DFT results

formula; space group; system; method; V-site substitutional solution enthalpy of Na [eV]; ΔH_sol(Na on V site) at saturation [eV]; volume change per Na atom substituting for V [Å3]; solute–vacancy binding energy of Na substituting for V [eV]
trigonal V2C; P-3m1; dilute-limit Na incorporation; r2SCAN; 4.73; 4.73; 5.6; 1.20